Computed values

crystal	space group	system	functional	remark	result
the Pd3Si-terminated Fe2P-type Pd2Si(0001) / 7 atomic planes of Ta-terminated rock-salt TaN(111) / Pd3Si-terminated Fe2P-type Pd2Si(0001) junction	-	listed from the bottom up, matched at 1:4:1 surface cells, strained by up to 2.7%, each crystal's close-packed rows turned from the last one's by 9° then 9°, the two leads aligned	r2SCAN + Landauer transport	this method missed its lab check on sharp joins of pure metals; an idealized interface; a layer is distorted or partly rebuilt; may not be converged; a lower structure may exist	specific resistance 5.06 fΩ m²; mean electron reflection probability 71.0 %; Landauer conductance per area 0.1404 ×10¹⁵ S/m²
Ta at the coincidence interface of Cu(111) with two sheets of graphene	-	one solute atom per 0.66 nm², matched at 12:13 surface cells, rotated by 16.1°, graphene strained by -1.5% and -1.5%	r2SCAN+rVV10	not checked against measurements; an idealized interface, with no sites tried inside the graphene	free-surface segregation energy from a substitutional site in bulk Cu (negative if bound) (solute on the Cu fracture surface) -0.02 eV
aqueous cleavage of the Si-C bond of Si(OH)2-CH2 in the ring Si(OH)2CH2(SiH2CH2) (a cluster model of SiC or SiCO) by HF	-	3 additional explicit waters, 1 M etchant, alternative (not the lowest) path, dissociative mechanism	ωB97M-V/C-PCM//B3LYP-D4	this method missed its lab check; rough, as a constrained structure stands in for a saddle	Gibbs energy barrier at 25 °C (largest rise from the reactants or any minimum reached first) 122.2 kJ/mol
gaseous TeHMe	-	name: hydrido(methyl)tellurium	binary-encounter-Bethe (BEB) theory on G0W0 levels//ωB97X-D3(BJ)	not checked against measurements	total electron-impact ionization cross section at 70 eV 9.34 Å²; total electron-impact ionization cross section at 100 eV 8.59 Å²; total electron-impact ionization cross section at 200 eV 6.30 Å²; total electron-impact ionization cross section at 500 eV 3.48 Å²; total electron-impact ionization cross section at 1000 eV 2.06 Å²
amorphous 1:4:1 indium-gallium-zinc oxide	-	O atom (neighbours Ga at 1.91 Å (which has 5 O), Zn at 1.92 Å (4 O), In at 2.44 Å (6 O)), undefected host, quenched structure no. 3, broadening width 1 eV, energies corrected to reproduce the experimental peak in ZnO	LAK with a full core hole on r2SCAN geometries	not checked against measurements; a learned potential made the glass	peak cross-section of the O K-edge absorption (1st of 4 peaks) 1.19 Mb; peak cross-section of the O K-edge absorption (2nd of 4 peaks) 0.62 Mb; peak cross-section of the O K-edge absorption (3rd of 4 peaks) 0.59 Mb; peak cross-section of the O K-edge absorption (4th of 4 peaks) 0.47 Mb
a-In-Ga-O (cation ratio In:Ga = 1:2)	-	H atom (neighbours Ga at 1.70 Å (which has 4 O), In at 2.00 Å (5 O); nearest O at 2.35 and 2.40 Å) at an O vacancy with one H 2.7 Å away (charge -1; as H on metal; the missing O was bonded to 1 In and 2 Ga; the metals nearest to the vacant site are Ga at 0.8 Å, In at 2.3 Å, Ga at 2.8 Å, Ga at 3.2 Å and Ga at 3.5 Å)	LAK on r2SCAN geometries	such values missed their lab check, which had only other elements; a learned potential made the glass; metals trap two of the electrons, and in HSE06 such forms are almost never as stable as charge +1	quadrupole coupling C_Q of ²H 0.042 MHz; field-gradient asymmetry η 0.52
amorphous In-Ga-Zn oxide (In:Ga:Zn = 2:3:1)	-	O atom (bonded to 1 In and 2 Ga; 2.71 Å from the defect) at an O vacancy holding one H (charge -1; as H on metal; the missing O was bonded to 1 In, 2 Ga and 1 Zn; nearest metals In at 1.6 Å, Ga at 2.0 Å, Ga at 2.1 Å, Zn at 2.7 Å and Ga at 3.5 Å)	HSE06 on r2SCAN geometries	such values missed their lab check; a learned potential made the glass; it may ionize in a larger cell; metals trap two of the electrons, and in HSE06 such forms are almost never as stable as charge +1	quadrupole coupling C_Q of ¹⁷O 6.28 MHz
interstitially incorporated Ni in amorphous Nb₂O₅	-	q = 0 e, averaged over the simulation cells	r²SCAN	not checked against measurements; a learned potential made the glass; charge or spin leaves the guest in some cells; an electronic state is unsure	barrier to migrate 10 Å from its lowest site 1.12 eV
Ti(N(CH3)2)2Cl2 adsorbed on Si-terminated C54-TiSi2(111) precovered with 8.8 Si per nm²	-	lateral cell area: 1.82 nm²	r2SCAN+rVV10//rev-vdW-DF2	the same calculation in rev-vdW-DF2 missed its lab check on clean surfaces; the search may have missed a lower arrangement of the layer; the clean surface's cell may differ in width; it binds differently on the clean surface	change in adsorption energy from the clean surface (positive if weaker) 0.98 eV
gas-phase ligand exchange SiCl(CH3)3 + SiCl(CH3)3 → SiCl2(CH3)2 + Si(CH3)4	-	-	transition-state theory with Eckart tunneling on ωB97M-V//ωB97X-D3(BJ)	not checked against measurements; one step's saddle wasn't found in DFT	log10 of the rate constant in cm³ molecule⁻¹ s⁻¹ (100 °C, high-pressure limit) -47.1; log10 of the rate constant in cm³ molecule⁻¹ s⁻¹ (200 °C, high-pressure limit) -40.4; log10 of the rate constant in cm³ molecule⁻¹ s⁻¹ (300 °C, high-pressure limit) -36.0; log10 of the rate constant in cm³ molecule⁻¹ s⁻¹ (400 °C, high-pressure limit) -32.9
Cl-terminated Si₀.₅Ge₀.₅(100)-(2×1) (one Cl per dimer atom)	-	C atom (in C6H16NSi; bonded to H, N and 2 C; one of 2 alike) of reacted SiH3(NiPr2) (split into C6H16ClNSi (with Cl from the slab, with no bond to the surface) and H (on Ge)), at a coverage of 0.82/nm²	r2SCAN ΔSCF on r2SCAN+rVV10 geometries	not checked against measurements; one random arrangement of the alloy; other products may be lower	core-level C 1s binding-energy shift (relative to C bonded to H, N and 2 C in gaseous SiH3(NiPr2)) -0.39 eV; initial-state part of the C 1s shift (relative to C bonded to H, N and 2 C in gaseous SiH3(NiPr2)) 0.57 eV; final-state (screening) part of the C 1s shift (relative to C bonded to H, N and 2 C in gaseous SiH3(NiPr2)) -0.96 eV
reaction Ni(dmap)2* → Ni(CH3N(CH3)CHCH(CH3)O)(dmap)* + H* on Ni/Si-terminated NiSi(111) precovered with 3.9 I per nm²	-	1.54 nm² cell, dmap: 1-dimethylamino-2-propoxide	optB88-vdW//rev-vdW-DF2	the same calculation in rev-vdW-DF2 missed its lab check on clean surfaces' barriers; the barrier may be far too high, as the path may not begin at the reactant's lowest pose; the layer rearranges into a higher form than its reference, and a lower one may exist	activation barrier from the adsorbed reactant 2.33 eV
low-cristobalite SiO₂ (101) facet terminated by single silanols at 4.9/nm²	-	C atom (in a molecule with no bond to the surface; bonded to 3 H and N; one of 4 alike) of intact adsorbed Mo(NtBu)2(NMe2)2, at a coverage of 0.61/nm²	r2SCAN+rVV10	-	shortest bond length C-H 1.09 Å; longest bond length C-H 1.10 Å; bond length C-N 1.46 Å; height above the adsorbate-free surface's top heavy atom 2.3 Å
shorted FeCAP made of (001)-oriented Pca21 Hf₀.₅Zr₀.₅O₂ and Mo(110) electrodes	-	8 cation planes thick, ordered alloy, bcc Mo strained to fit the film, single domain, polarization counted from cubic fluorite, with Sn in place of all the outermost cations at its top interface, at the bottom electrode	r2SCAN+rVV10	this method missed its lab check; an interface reacted; includes any change in the interface's bonding	change in the electron barrier on polarization switching (pointing away from the electrode minus toward it) 0.13 eV; effective screening length 0.012 Å
reaction SiH₂I₂* → SiHI₂* + H* on Si-terminated NiSi₂(111) precovered with 7.8 CO per nm²	-	lateral cell area: 1.15 nm²	rev-vdW-DF2	this method missed its lab check on clean surfaces' barriers; the layer has a lower arrangement that the search missed; the surface itself rearranges; counts from the reactant's rearranged layer; the top may be too high, as its layer is in a higher form than the reactant's; the layer is metastable; it binds differently on the clean surface	energy of the transition state less that on the clean surface, both relative to the gas 0.36 eV
wurtzite AlN	P63mc	Hf on Al's site next to interstitial H, charge +1, spin 1/2, about Cs symmetry	PBEsol on HSE06 geometries	this charge is never the stable one	net spin on all the Al atoms 0.09 electrons; net spin on all the H atoms 0.45 electrons; net spin on all the Hf atoms 0.02 electrons; net spin on all the N atoms 0.45 electrons